Compound  Symmetry  Case  Functional  Result
Ti4CO5  C2  (11-1) surface, slab: large  the study of adsorption in BEEF-vdW (on RPBE's structures)  σ_BEEF-vdW(ΔE_ads(H)) 0.09 eV
Zr2Mn3Ni  R-3m  (10-11) surface  the study of adsorption in BEEF-vdW (on RPBE's structures)  σ_BEEF-vdW(ΔE_ads(H)) 0.08 eV; σ_BEEF-vdW(ΔE_ads(N)) 0.29 eV; BEEF-vdW error estimate for the adsorption energy of hydrogen relative to that of nitrogen 0.25 eV